Computed values

amorphous TiO2 with 4.1 OH per nm², reaction OH* + aniline → NHPh* + H2O, 1.46 nm² cell, gas at 10 Pa
functional: transition-state theory on optB88-vdW//r2SCAN+rVV10
remark: r2SCAN+rVV10 missed its lab check on sticking probabilities; one patch of a glass that a learned potential made
log10(r_net / s⁻¹) per site at 150 °C, competing reactions neglected: 0.8
log10(r_net / s⁻¹) per site at 250 °C, competing reactions neglected: 1.4
log10(r_net / s⁻¹) per site at 350 °C, competing reactions neglected: 1.0
log10(r_net / s⁻¹) per site at 450 °C, competing reactions neglected: 0.7

the reaction Si2H6* + F* → SiH3SiH2* + HF* on Si-terminated TaSi2(10-12)
functional: r2SCAN+rVV10//rev-vdW-DF2
remark: the same calculation in rev-vdW-DF2 missed its lab check; an adsorbate has partly split; a lower path, on which other bonds change too, may exist; a much lower path may exist
activation barrier with respect to the separately adsorbed reactants: 2.46 eV

rutile TiO2 with 1 Ti replaced by La and 1 by Sb in a supercell of 8 formula units, most stable configuration found, cell and ions fully relaxed, C2 symmetry, ideal rutile axes (a ≤ b)
functional: DFT (PBEsol)
remark: not checked against measurements; the rutile cell is partly reconstructed; functionals give different forms of the rutile cell
length of lattice vector a: 4.736 Å
b-axis length: 4.736 Å
unit-cell dimension c: 3.151 Å
cell volume per formula unit: 35.22 Å³
largest absolute difference between a cell angle and 90°: 4.2 degrees

bare TiSi2 (001) substrate (C54 phase), surface Ti atom (bonded to H and 8 Si, and to As of the adsorbate; level with the adsorbate-free surface's top heavy atom) beside reacted AsH3 (split into AsH2 (on Si and Ti) and H (on Si and Ti)), coverage 0.64 × 10¹⁴ cm⁻²
functional: r2SCAN ΔSCF on r2SCAN+rVV10 geometries
remark: its lab check passed, but had no case like this; the thin slab distorts; the surface is metastable, as it has a lower form; other products may be lower
XPS chemical shift of Ti 2p3/2 from the substrate component: 0.58 eV
initial-state component of the Ti 2p3/2 binding energy shift with respect to the substrate line: 0.92 eV
final-state relaxation term in BE(Ti 2p3/2) − BE(substrate Ti 2p3/2): -0.34 eV